Crystal & System & Functional & Remark & Result \\
\hline
gas-phase reaction SiMe3Cl + HF → SiMe3F + HCl & - & transition-state theory on r2SCAN-D4//PBE0-D3(BJ) & not checked against measurements; the barrier from the reactants' complex may be much higher & log10(k′/s⁻¹), with k′ the pseudo-first-order rate constant at 100 Pa co-reactant and 200 °C -7.7; log10(k′/s⁻¹), with k′ the pseudo-first-order rate constant at 100 Pa co-reactant and 300 °C -5.9; log10(k′/s⁻¹), with k′ the pseudo-first-order rate constant at 100 Pa co-reactant and 400 °C -4.6 \\
gas-phase reaction Fe(CO)4(PF3) → Fe(CO)3(PF3) + CO & - & PBE0-D3(BJ) & - & initial-state Fe-C bond length for the ligand that is lost 1.790 Å; total Wiberg-Mayer bond order to the leaving ligand 0.78; relaxed bond force constant k_relaxed for the bond that dissociates 303 N/m; net Bader charge on the leaving group in the reactant -0.13 e; vertical bond dissociation energy, electronic energy only 245 kJ mol⁻¹ \\
aqueous [IrCl4(H2O)2] & octahedral, doublet & ωB97M-V/SMD//B3LYP-D4 with no outer waters & - & IAO charge on Ir 1.29 e; mean IAO charge of the coordinated chlorine atoms -0.43 e; mean IAO charge of the aqua ligands 0.22 e; net atomic charge of the most positive H from IAO population analysis 0.452 e; spin density condensed to the iridium atom 0.74 \\
amorphous In-Ga-Zn-O (In:Ga:Zn = 3:1:2) & O atom (bonded to 2 In and 1 Ga; 3.18 Å from the defect) at an O vacancy (charge +2; the missing O was bonded to 2 In and 1 Ga; nearest metals In at 2.3 Å, In at 2.4 Å, Ga at 2.6 Å, Zn at 3.4 Å and Ga at 3.5 Å) & HSE06 on r2SCAN geometries & such values missed their lab check; a learned potential made the glass & oxygen-17 quadrupolar coupling C_Q 5.34 MHz \\
amorphous gallium zinc oxide with an atomic Ga:Zn ratio of 1:1 & Zn atom (neighbours O at 1.92, 1.95, 2.01 and 2.07 Å; nearest metal Zn at 2.73 Å; 4.29 Å from the defect) at interstitial H (charge 0; as H on metal; nearest metals Zn at 1.7 Å, Zn at 1.8 Å, Ga at 3.2 Å, Ga at 3.3 Å and Ga at 3.3 Å) & LAK on r2SCAN geometries & a learned potential made the glass; the structure isn't a minimum in HSE06; the isotropic part lacks core polarization; this form is never the stable one in HSE06 & zinc-67 isotropic hyperfine constant -7.6 MHz; smallest-magnitude ⁶⁷Zn A-tensor principal component -6.8 MHz; intermediate-magnitude ⁶⁷Zn A-tensor principal component -7.3 MHz; largest-magnitude ⁶⁷Zn A-tensor principal component -8.8 MHz \\
the reaction CH3CH* + O* → CH2CH* + OH* on Rh(211) & - & optB88-vdW//rev-vdW-DF2 & the same calculation in rev-vdW-DF2 missed its lab check & ΔE‡ from the separately adsorbed reactants 1.10 eV \\
Al at Hf's lattice site in an m-HfO2(010) stack between TiN(001) electrodes, excess O 7.5 nm⁻² & 3.4 Å from the electrode's outer plane at interface 1, in the monoclinic HfO2, at a site bonded to 7 O, 9.4×10¹³ per cm² & DFT-r2SCAN & one site in one model; the defect moves or rebonds away from this site; includes a wider rearrangement of the stack; not checked against measurements & ΔEf at the electrode EF, fcc Al and hcp Hf as chemical-potential references 2.40 eV \\
hydrogenated amorphous silicon nitride (SiN:H) with 20% H (modelled as Si44N62H26) & reaction Si-N + H2S → Si-SH + H-N of one molecule with one Si-N bond, at one 1.77 Å bond picked as typical, with the attacked Si bonded to 1 H and 3 N, and the leaving N to 3 Si at angles of 106° and 126° to the bond, before the molecule comes & r2SCAN+rVV10 & the glass is a bond-switching model & net Bader charge of the silicon atom under attack 2.98 e; Bader charge q(N) of the leaving atom -2.31 e \\
N on O's site in amorphous In-Ga-Zn oxide (In:Ga:Zn = 4:2:3) & at an O site originally bonded to Ga at 1.82 Å, Zn at 1.97 Å, Zn at 2.02 Å, In at 2.26 Å & DFT-HSE06 & a learned potential made the glass; not checked against measurements, and a related check on crystals missed; a single hole may be bound too weakly; one site in one model & donor ionization energy (1+/0) 0.81 eV; E_CBM - E(0/1-) 0.99 eV; E(1+/0) - E_VBM 1.33 eV; acceptor ionization energy (0/1-) 1.14 eV \\
Cl-loss channel forming Hf(SiH3)Cl2⁻ in DEA to gaseous Hf(SiH3)Cl3 & - & PBE0-D3(BJ)//ωB97X-D3(BJ) & not checked against measurements; a ground state's spin is unsure & thermochemical threshold Eth(0 K) 3.99 eV \\
the reaction CHCHC(O)CHCCHC* + O* → CCHC(O)CHCCHC* + OH* on Ru(0001) & - & optB88-vdW//rev-vdW-DF2 & the same calculation in rev-vdW-DF2 missed its lab check & ΔE‡ from the separately adsorbed reactants 1.49 eV \\
Hf0.5Zr0.5O2 (monoclinic, P21/c) & clamped to the polar phase's (001) plane at 0% biaxial strain, in its own lowest orientation, one quasi-random Hf16Zr16O64 cell & HSE06 on r2SCAN+rVV10 geometries & not checked against measurements & computed band gap 5.46 eV \\
S(NH2)2(g) dissociating to H2NS(g) and NH2(g) & - & CCSD(T)//ωB97X-D3(BJ) & not checked against measurements & bond strength (BDE, 0 K) 2.50 eV \\
single SnTe sheet adopting the SnS crystal structure & relaxed from a polar start & DFT (LDA) & not checked against measurements; it has no polar well & VBM energy with the top-side vacuum level set to zero -4.096 eV; CBM vs. vacuum (top surface) -3.594 eV \\
gas-phase dissociative ionization e⁻ + triaz → (CH3)2CHNNN⁺ + iPr + 2 e⁻ & parent molecule: the neutral radical of the 1,3-diisopropyltriazenido ligand & r2SCAN-D4//ωB97X-D3(BJ) & not checked against measurements & thermochemical threshold Eth(0 K) 9.74 eV \\
clean In2O3(111) slab with the bixbyite structure & top In atom (originally bonded to 5 O) carrying 3 Cl and 2 PEt3 (the surface has 3 H on its O atoms), 1.78 nm² cell & r2SCAN+rVV10 & a state may be metastable & net Bader charge on the In atom 1.52 e; net Bader charge of all ligands -1.45 e; displacement of the In atom toward the vacuum 2.60 Å; shortest In–surface bond length 2.15 Å; number of surface atoms still bonded to the In atom 1 \\
silicon (space group Fd-3m) substitutionally doped with arsenic to 7.7×10²⁰ atoms/cm³ (1.56 atomic percent) & periodic array of neutral dopants, at the undoped r2SCAN lattice, no spin-orbit coupling & TASK on r2SCAN geometries & not checked against measurements & εF − εc for rigid undoped-host bands at matched electron concentration 0.247 eV; rigid-band DOS at EF of the host at the same n-type carrier concentration 5.8e+21 per eV per cm³ \\
gas-phase protolysis Ir(acac)(CO)2 + HCl → IrCl(CO)2 + Hacac & Hacac: acetylacetone (enol), acac: acetylacetonate & ωB97M-V//ωB97X-D3(BJ) & this method missed its lab check on activation energies; the saddle lies below the separated products & singlet TS enthalpy relative to isolated reactants (T = 298 K) 66.8 kJ mol⁻¹ \\
amorphous In-Ga-Zn-O (In:Ga:Zn = 3:1:1) & Zn atom (bonded to 4 O; to 5 O without the defect; 2.57 Å from the defect) at an O vacancy holding one H (charge -1; as H on metal; the missing O was bonded to 2 In and 1 Zn; nearest metals In at 1.6 Å, In at 2.1 Å, In at 2.2 Å, Zn at 2.6 Å and Zn at 3.1 Å) & DFT-r2SCAN & not checked against measurements; a learned potential made the glass; it may ionize in a larger cell; metals trap two of the electrons, and in HSE06 such forms are almost never as stable as charge +1; without the cell's charged background, about 0.2 eV higher per unit of positive charge; with the core hole its sign may differ & initial-state Zn 1s binding energy relative to the average for zinc in the defect-free film 0.60 eV; initial-state zinc 1s core-electron binding energy minus that of the same atom without the defect 0.46 eV \\
an O vacancy in amorphous In-Ga oxide (In:Ga = 1:2) & mean over samples & DD-PBE0 & a learned potential made the glass; not checked against measurements & macroscopic migration barrier, highest saddle on the easiest long-range path minus deepest-site energy, q = +2 1.60 eV \\
Cr(CO)6 adsorbed on the clean Cu(111) surface & coverage 1.14 per nm², intact & r2SCAN+rVV10 & this method missed its lab check; at best metastable, as a reacted form is lower in r2SCAN+rVV10 & ΔE_ads (negative means binding) -0.45 eV \\
stepwise complex formation [InCl4(H2O)2]⁻ + Cl⁻ ⇌ [InCl5(H2O)]²⁻ + H2O in water & - & DLPNO-CCSD(T)/CBS//B3LYP-D4 plus ωB97M-V/SMD solvation with no outer waters & the same calculation in ωB97M-V/SMD missed its lab check; the method's mean absolute error on like measurements is 9.5 log units & log stability constant (log₁₀ K) at 25 °C 2.7 \\
P42/nmc-phase HfO2 whose cation sites are 6.25% Y and whose O sites are 1.56% vacant, the vacancies compensating the dopant & clamped to the polar phase's (111) plane at -2% biaxial strain, in its own lowest orientation, one quasi-random Hf30Y2O63 cell & r2SCAN+rVV10 & the tetragonal cell is distorted, and is tetragonal only on average & average Bader charge of Y 2.26 e; average Bader charge of Hf 2.73 e; average Bader charge of O -1.37 e \\
amorphous SiO2 surface at a coverage of 4.1 OH per nm² & surface Si atom (bonded to H and 3 O; 3.5 Å below the adsorbate-free surface's top heavy atom) beside reacted SiH3(NiPr2) (split into C6H16NSi (on O) and H (on Si)), coverage 0.69 per nm² & r2SCAN on r2SCAN+rVV10 geometries & one small patch, and a learned potential made the glass; the surface is metastable, as it has a lower form; other products may be lower & Si Bader charge (ground state) 3.09 e; Bader charge of Si with the core hole (hole charge included) 3.06 e \\